Calculated properties

Within r²SCAN, monoclinic Ag2Au6In (C2/m, no. 12) is found to have a V/N of 17.9 Å³ per atom. Within r²SCAN, cubic NiRhCuSn (F-43m, no. 216) is found to have a V/N of 13.9 Å³ per atom. Within r²SCAN, Sc5Mg2Rh2In (P4/mbm) is found to have a V/N of 22.0 Å³ per atom. monoclinic CuNi2Se3 (P2_1/m, no. 11) was studied in r²SCAN+rVV10, where its V/N equals 17.7 Å³ per atom.